Simulation summary

Within PBEsol, (Mg, W)-codoped w-AlN with Mg on 6.25% and W on 2.08% of cation sites (cell and ions relaxed to zero stress, one Al44Mg3WN48 SQS cell, single ferroelectric domain) (remark: not checked against measurements) is found to have a C11 of 354 GPa, a C12 of 133 GPa, a C13 of 107 GPa, a C33 of 308 GPa and a C44 of 105 GPa.
wurtzite GaN with Gd on 25% of the cation sites (stress-free, one quasi-random Ga36Gd12N48 cell, single domain) was studied in PBEsol (remark: not checked against measurements), where its C11 equals 242 GPa, its C12 equals 121 GPa, its C13 equals 110 GPa, its C33 equals 239 GPa and its C44 equals 63 GPa.
Within r²SCAN+rVV10, wurtzite-type AlN containing Hf at 18.8% of cation sites and charge-balancing cation vacancies at 6.25% of cation sites (cell and ions relaxed to zero stress, one Al36Hf9N48 SQS cell, single ferroelectric domain) (remark: not checked against measurements) is found to have a C11 of 311 GPa, a C12 of 133 GPa, a C13 of 111 GPa, a C33 of 230 GPa and a C44 of 95 GPa.
Within PBEsol, polar o-HfO2 with 3.12% of the cations replaced by Ba and 1.56% of the O sites left vacant as compensation (single-domain (001) epitaxial film at -2% in-plane biaxial strain, single Hf31BaO63 SQS, 1 ∥ long axis, 3 ∥ polarization defined relative to the fluorite phase) (remark: not checked against measurements) is found to have a C11 of 432 GPa, a C22 of 367 GPa, a C33 of 391 GPa, a C23 of 137 GPa, a C13 of 136 GPa and a C12 of 184 GPa.